zircon-type NbBO4
functional: G0W0 with spin-orbit coupling
calculated bandgap: 4.35 eV

Pd3Mg4 in R-3
functional: DFT-r2SCAN
formation energy per atom: -0.62 eV per atom

GaCdCuS3 in Cm
functional: AFQMC on cohesion (against r2SCAN)
auxiliary-field quantum Monte Carlo correction to the cohesive energy: 0.06 eV per atom

Cr3Se8 in R-3
functional: DFT-r2SCAN
maximum magnetic moment on an individual atom: 2.84 Bohr magnetons
spontaneous magnetization: 0.41 T
abs(P(EF)): 13 %
energy advantage of parallel spin alignment over the best alternative arrangement: 35 meV per magnetic atom

GaLiK2F6 in Fm-3m
functional: DFT-r2SCAN
magnetic moment per atom: 0.00 μB per atom

As2TeS2 in C2/m, (40-1) surface
functional: r2SCAN+rVV10
specific surface energy: 0.27 J m-2

HfZr2C3 in P-3m1, compare: mixture
functional: DFT (LDA)
DFT-LDA bandgap Eg: 0.00 eV

MnNb2B2 in P4/mbm
functional: DFT-r2SCAN
maximum magnetic moment on an individual atom: 2.33 Bohr magnetons
spontaneous magnetization: 0.00 T
abs(P(EF)): 0.00 %
energy advantage of parallel spin alignment over the best alternative arrangement: -14 meV per magnetic atom